Hg$_{3}$Zn$_{4}$Te$_{7}$ in R3m, no. 160, R3m ordering, 14% unlike pairs by DFT (PBEsol) => total energy minus that of the R3m configuration in which 43% of pairs are unlike 0.203 meV/atom
MgHg2Zn2Te5 in R3m, R3m order with 36% unlike pairs by HSE06 hybrid DFT (remark: doubtful: it includes the strain energy of another functional's geometry) => total energy minus that of the R3m configuration in which 43% of pairs are unlike -0.669 meV/atom